First-principles data

tetragonal intermetallic MgLa2Zn3In4 [P-4m2, No. 115]
functional: r2SCAN+D3(BJ)-ATM
electronic DOS in a window of about ±0.4 eV centered on the Fermi energy: 0.324 states/eV per atom

rhombohedral intermetallic AuInSn2 [R3m, No. 160], (11-20)-oriented surface, 8.7 Å thick layer
functional: GGA-PBEsol
surface formation energy: 0.45 J/m^2